With LAK ΔSCF on r2SCAN geometries, we obtain for a Ga atom (neighbours O at 1.80, 1.84, 1.88 and 1.89 Å; nearest metal Ga at 2.71 Å) in amorphous InGaZnO4 (defect-free, quenched sample 7) (remark: not checked against measurements; a learned potential made the glass) a Ga 2p core-level binding energy shift relative to the Ga average in the defect-free film of 0.64 eV.